Simulation summary

Crystal  Case  Theory  Remark  Quadrupole coupling C_Q of ⁶⁷Zn [MHz]
amorphous InGaZnO4 of low density (5.53 g/cm³)  Zn atom (bonded to 4 O at 1.94 to 2.02 Å) (the lower in coupling of 2 such), defect-free, quenched sample 7  LAK on r2SCAN geometries  such values missed their lab check; a learned potential made the glass  13.7